DFT results

MgO (magnesium monoxide) (space group Fm-3m, no. 225), Ni_Mg, charge +1, spin 1/2, about D4h symmetry, nucleus: Ni with 6 O at 1.94 to 2.13 Å, part of the defect and with the most spin / DD-PBE0 on HSE06 geometries (remark: transition-metal guests' couplings missed their lab check; much of the isotropic part may be the PAW potential's error; the orbital term is left out, and may be large) / ⁶¹Ni isotropic hyperfine coupling constant a_iso: 47.4 MHz